Calculated properties

| Compound | Case | Functional | Remark | Barrier for the forward reaction [eV] | Activation energy of the reverse reaction [eV] | Energy difference between final and initial states, E$_{f}$ − E$_{i}$ [eV] |
|---|---|---|---|---|---|---|
| an O vacancy near the interface of amorphous ZrO2 on amorphous Al2O3 | 0.6 Å into the amorphous ZrO2 from interface 1, total charge +1, reaction: H in the O vacancy → the vacancy + H on a nearby anion | r2SCAN | one path at one site in one model; not checked against measurements | 2.52 | 0.46 | 2.06 |